| Compound | System | Theory | Remark | Result |
|---|---|---|---|---|
| elementary step cyclo[CH$_{2}$CH$_{2}$CH$_{2}$CH$_{2}$CH]* → cyclo[CH$_{2}$CH$_{2}$CH$_{2}$CHCH]* + H* over Si-terminated PtSi(011) (lattice parameters b < a < c) | - | r²SCAN+rVV10//rev-vdW-DF2 | not checked against measurements | reaction energy (each species adsorbed separately) -0.43 eV |
| loss of one H atom from adsorbed C$_{2}$H$_{5}$ to the N/Ti-terminated TiN(100) surface, leaving C$_{2}$H$_{4}$* and H* | - | optB88-vdW//rev-vdW-DF2 | not checked against measurements | reaction energy (each species adsorbed separately) 0.86 eV |
| splitting of Rh(C$_{2}$H$_{4}$)$_{2}$* into Rh(C$_{2}$H$_{4}$)* + C$_{2}$H$_{4}$* on the mixed aluminum/rhodium-terminated RhAl(110) surface | - | r²SCAN+rVV10//rev-vdW-DF2 | this method puts whole depositions too far uphill | reaction energy (each species adsorbed separately) 0.01 eV |
| the reaction Mo(PF2)(PF3)3* → Mo(PF2)(PF3)2* + PF3* on Mo(110) | - | rev-vdW-DF2 | this method puts whole depositions too far uphill | reaction energy (each species adsorbed separately) -0.24 eV |
| reaction Ir(acac)(CO)2* + O* → Ir(CH3C(O)CC(CH3)O)(CO)2* + OH* on Ir(211) | acac: acetylacetonate | rev-vdW-DF2 | this method puts whole depositions too far uphill | reaction energy (each species adsorbed separately) -0.17 eV |
| *CH$_{2}$CCH$_{2}$ → *CH$_{2}$CCH + *H over Ru(0001) | - | RPBE//rev-vdW-DF2 | not checked against measurements | reaction energy (each species adsorbed separately) -0.44 eV |
| the reaction Al(N(CH3)2)Cl* → Al(N(CH3)2)* + Cl* on Al-terminated θ-CuAl2(001) | - | rev-vdW-DF2 | this method puts whole depositions too far uphill | reaction energy (each species adsorbed separately) 0.51 eV |
| the reaction SiCl2F2* → SiClF2* + Cl* on Ni/Si-terminated NiSi(111) | - | r²SCAN+rVV10//rev-vdW-DF2 | not checked against measurements | reaction energy (each species adsorbed separately) -1.51 eV |
| reaction Ru(CH$_{3}$)Cl(CO)$_{3}$* + H* → RuCl(CO)$_{3}$* + CH$_{4}$* on Al-terminated RuAl(100) | - | r²SCAN+rVV10//rev-vdW-DF2 | this method puts whole depositions too far uphill | reaction energy (each species adsorbed separately) -1.12 eV |
| non-crystalline AlN | reaction Al-N + HCl → Al-Cl + H-N of one molecule with one Al-N bond, 3 typical bonds, averaged | r²SCAN+rVV10 | this method missed its lab check on reaction energies; a learned potential made the glass; the search is unsure in glasses with a metal; at some sites the attacked bond doesn't fully break | reaction energy (from the free gas and the empty glass, negative if favourable) 2.43 eV |
| non-crystalline TiO$_{2}$ with 4.1 surface OH groups per square nanometer | reaction [C4H9S]* + HfCl4 → Cl* + [C4H9S]HfCl3 at a full inhibitor layer of butanethiol (bound by BuSH + OH* → C4H9S* + H2O; 2.7 per nm²), slab cell with a surface area of 1.46 nm² | r²SCAN+rVV10 | not checked against measurements; in the adsorbed product the ligand only bridges to the surface; one patch of a glass that a learned potential made | reaction energy (from the separated reactants to the adsorbed products) -1.36 eV |
| *Al(CH$_{3}$)BrCl → *Al(CH$_{3}$)Cl + *Br on Al$_{3}$Ti(110) (Al-terminated) | - | optB88-vdW//rev-vdW-DF2 | this method puts whole depositions too far uphill | reaction energy (each species adsorbed separately) 0.15 eV |
| splitting of adsorbed CH$_{3}$O into adsorbed CH$_{3}$ and one oxygen adatom on the silicon-terminated (10$\bar{1}$1) plane of hexagonal MoSi$_{2}$ | - | r²SCAN+rVV10//rev-vdW-DF2 | not checked against measurements | reaction energy (each species adsorbed separately) -0.95 eV |
| NH$_{2}$/NH-terminated amorphous Si$_{3}$N$_{4}$ (4.3 NH$_{2}$/nm², 4.3 NH/nm²) | reaction N-H* + MoCl5 → N-MoCl4* + HCl at a full inhibitor layer of butylamine (bound by BuNH2 → C4H11N*; 1.7 per nm²), less one molecule per cell,, slab cell with a surface area of 1.16 nm² | rev-vdW-DF2//r²SCAN+rVV10 | not checked against measurements; its edge-sharing tetrahedra may be unusually reactive; one patch of a glass that a learned potential made; the slab has a lower form | reaction energy (from the separated reactants to the adsorbed products) -1.64 eV |
| amorphous ZrSiO4 | reaction Si-O + H2O → Si-OH + H-O of one molecule with one Si-O bond, at one 1.67 Å bond picked for a low transition state, with the attacked Si bonded to 4 O, and the leaving O to 1 Si and 2 Zr at angles of 98° and 105° to the bond | rev-vdW-DF2 on r²SCAN+rVV10 geometries | the same calculation in r2SCAN+rVV10 missed its lab check on reaction energies; a learned potential made the glass; the search is unsure in glasses with a metal | reaction energy (from the free gas and the empty glass, negative if favourable) -0.41 eV |
| the reaction AlCl4* → AlCl3* + Cl* on Al-terminated γ-TiAl(110) | - | RPBE//rev-vdW-DF2 | this method puts whole depositions too far uphill | reaction energy (each species adsorbed separately) -0.37 eV |